Compound & Space group & Functional & Result \\
\hline
MgNiSn$_{3}$ & C2/m & r²SCAN & unscreened plasma frequency 4.65 eV; Fermi-surface rms average of v$_{F}$ 7.15 ×10⁵ m/s; resistivity–mean free path product (ρλ) 17.5 ×10⁻¹⁶ Ω m²; minimum unscreened plasma frequency 3.07 eV; maximum Drude plasma frequency 5.98 eV; resistivity × MFP along the best axis 11.4 ×10⁻¹⁶ Ω m² \\
Ca$_{2}$Rh$_{3}$Al$_{9}$ & C2/c & r²SCAN & 4d-projected electron count per Rh site in the occupied bands 8.5; centroid of the occupied Rh 4d PDOS (E$_{F}$ = 0) -2.95 eV; 3p-projected electron count per Al site in the occupied bands 2.2; centroid of the occupied Al 3p PDOS (E$_{F}$ = 0) -3.23 eV \\